Simulation summary

With HSE06 on r2SCAN+rVV10 geometries, we obtain for 2H-phase MoSe2 (P63/mmc) with 4.17% Ru-for-Mo substitution (dopant concentration 6.7×10²⁰ cm⁻³) (bulk vdW solid, neutral dopant array, undoped-host lattice parameters from r2SCAN+rVV10, site point group mm2, SOC off) (remark: not checked against measurements; another form is close in energy, and other methods may prefer it; the valence band edge is ill-defined) a shift of the lowest VBM sublevel (doped − undoped) of -0.103 eV, a spectral weight in the lowest-energy level arising from valence band edge splitting of 78 %, a valence band edge shift due to doping (second split component from the bottom) of 0.191 eV and a spectral weight of the second-lowest VBM-derived level of 18 %. Calculations on the P63mc phase of ZnO incorporating 2.6×10²¹ Ge atoms per cm³ in place of 6.25% of its Zn atoms (periodic neutral doping, host r2SCAN lattice, single mirror plane at the site, without spin-orbit coupling) with LAK on r2SCAN geometries (remark: not checked against measurements) yield a shift of the lowest VBM sublevel (doped − undoped) of -0.189 eV, a spectral weight in the lowest-energy level arising from valence band edge splitting of 16 %, a valence band edge shift due to doping (second split component from the bottom) of -0.050 eV, a spectral weight of the second-lowest VBM-derived level of 36 %, a shift on doping of the third-lowest level of the split valence band edge of -0.001 eV and a third-lowest split VB-edge level spectral weight of 13 %. Calculations on 4H-SiC (P63mc) with In on 1.56% of the Si sites (7.6×10²⁰ cm⁻³) (periodic array of neutral dopants, site beside 4 C (hexagonal), at the undoped r2SCAN lattice, site symmetry 3m, no spin-orbit coupling) with LAK on r2SCAN geometries (remark: not checked against measurements; another form is close in energy, and other methods may prefer it; its carriers are neither clearly free nor bound; the valence band edge is ill-defined) yield a doping-induced valence-band-edge shift ΔEv for the lowest split component (minority spin) of -0.177 eV, a minority-spin spectral weight of the lowest VBM sublevel of 48 %, a doping-induced energy shift of the second-lowest VBM sublevel, minority spin of 0.230 eV and a 2nd-lowest Ev sublevel spectral weight (minority spin) of 50 %. With TASK on r2SCAN+rVV10 geometries, we obtain for P3̅m1 HfS2 with Re at 6.2×10²⁰ cm⁻³ on 4.17% of Hf sites (bulk layered structure, periodically repeated neutral impurities, r2SCAN+rVV10 lattice of the pure host, spin-orbit coupling not included) (remark: not checked against measurements) an energy of the lowest majority-spin VBM-derived level relative to the undoped VBM of -0.042 eV, a majority-spin VB edge spectral weight in the lowest split component of 8 %, a change in energy with doping of the next-to-lowest level split from the top of the valence band, for majority spin of 0.000 eV and a majority-spin spectral weight of the second-lowest VBM sublevel of 92 %. With TASK on r2SCAN geometries, we obtain for H-doped MgZnO2 (Pmc2₁), 6.25% H_O, 2.6×10²¹ cm⁻³ (ordered alloy, periodic array of neutral dopants, site beside 2 Mg and 2 Zn, at the undoped r2SCAN lattice, site symmetry m, no spin-orbit coupling) (remark: not checked against measurements; another form is close in energy, and other methods may prefer it) a shift of the lowest VBM sublevel (doped − undoped) of -0.529 eV, a spectral weight in the lowest-energy level arising from valence band edge splitting of 8 %, a valence band edge shift due to doping (second split component from the bottom) of -0.105 eV, a spectral weight of the second-lowest VBM-derived level of 72 %, a shift on doping of the third-lowest level of the split valence band edge of 5.540 eV and a third-lowest split VB-edge level spectral weight of 7 %. Calculations on S-substituted 4H-SiC (P63mc, 6.25% of Si atoms replaced, dopant density 3.0×10²¹ cm⁻³) (dopants: neutral and periodic, site: quasi-cubic, neighbors: 4 C, lattice: undoped r2SCAN, site symmetry: m, SOC: off) with LAK on r2SCAN geometries (remark: not checked against measurements) yield a shift of the lowest VBM sublevel (doped − undoped) of -0.067 eV, a spectral weight in the lowest-energy level arising from valence band edge splitting of 43 %, a valence band edge shift due to doping (second split component from the bottom) of 0.180 eV and a spectral weight of the second-lowest VBM-derived level of 37 %. Calculations on 2H-phase MoS2 (P63/mmc) with 4.17% Hf-for-Mo substitution (dopant concentration 7.7×10²⁰ cm⁻³) (bulk layered structure, periodically repeated neutral impurities, r2SCAN+rVV10 lattice of the pure host, spin-orbit coupling not included) with LAK on r2SCAN+rVV10 geometries (remark: not checked against measurements; its carriers just fill a band of the ordered array, and might be free in a random alloy) yield a shift of the lowest VBM sublevel (doped − undoped) of -0.679 eV, a spectral weight in the lowest-energy level arising from valence band edge splitting of 10 %, a valence band edge shift due to doping (second split component from the bottom) of 0.125 eV and a spectral weight of the second-lowest VBM-derived level of 87 %. With r2SCAN, we obtain for silicon (space group Fd-3m) substitutionally doped with vanadium to 3.9×10²⁰ atoms/cm³ (0.781 atomic percent) (neutral dopants in a periodic supercell, undoped r2SCAN lattice parameters, without SOC) (remark: not checked against measurements; its carriers are neither clearly free nor bound) a doping-induced valence-band-edge shift ΔEv for the lowest split component (minority spin) of -0.354 eV, a minority-spin spectral weight of the lowest VBM sublevel of 10 %, a doping-induced energy shift of the second-lowest VBM sublevel, minority spin of 0.034 eV and a 2nd-lowest Ev sublevel spectral weight (minority spin) of 87 %. With HSE06 on r2SCAN+rVV10 geometries, we obtain for 2H-phase MoS2 (P63/mmc) with 4.17% Ti-for-Mo substitution (dopant concentration 7.7×10²⁰ cm⁻³) (bulk layered structure, periodically repeated neutral impurities, r2SCAN+rVV10 lattice of the pure host, spin-orbit coupling not included) (remark: not checked against measurements; the valence band edge is ill-defined) a shift of the lowest VBM sublevel (doped − undoped) of -0.632 eV, a spectral weight in the lowest-energy level arising from valence band edge splitting of 17 %, a valence band edge shift due to doping (second split component from the bottom) of 0.284 eV and a spectral weight of the second-lowest VBM-derived level of 81 %.